First-principles data

| crystal | system | functional | remark | shortest O(adsorbate)-Ti(surface) bond length [Å] |
|---|---|---|---|---|
| hexafluoroacetylacetone (enol) adsorbed on bare TiN(100) | 0.86 intact molecules per nm² | vdW-DF2 | at best metastable, as a reacted form is lower in r2SCAN+rVV10 | 1.99 |